Ti3MoSi4C8 (R3m), at 1.5 GPa by MS1 → DOS near EF (about ±0.4 eV) 0.215 states/eV per atom
cubic Cu4AuLa (#216) by r2SCAN (remark: without LO-TO splitting) → top zone-centre optical mode 238 cm-1
rhombohedral AlLaAs2O6 (#148) by DD-RSH-CAM → computed Eg (direct) 5.164 eV
delafossite CuInO2 (R-3m), +2.25% shear strain between [0001] and [11-20] by PBEsol → conduction-band effective mass 0.50 m0
orthorhombic CsPbI3 (cesium lead iodide) (#63), on the lattice of TlPbI3 by LAK → computed Eg (direct) 2.859 eV
tetragonal Ni2PdTa3 (#123) by SOGGA11 → computed energy gap 0.0 eV
cubic Zn6Fe (#225) by PBEsol (remark: without LO-TO splitting) → top zone-centre optical mode 275 cm-1
orthorhombic AlCuPt (#74), at 10 GPa by rev-vdW-DF2 → computed energy gap 0.0 eV